Simulation summary

Within DFT-r2SCAN, a Bi-for-P substitution in gallium phosphide (GaP) is found to have a net atomic charge of Bi from Bader analysis, defect charge state 0 of -0.41 e. Within r2SCAN+rVV10, a Bi-for-Zn substitution in zinc telluride (ZnTe) is found to have a net atomic charge of Bi from Bader analysis, defect charge state +1 of 0.75 e, a net atomic charge of Bi from Bader analysis, defect charge state 0 of 0.51 e and a net atomic charge of Bi from Bader analysis, defect charge state -1 of 0.34 e.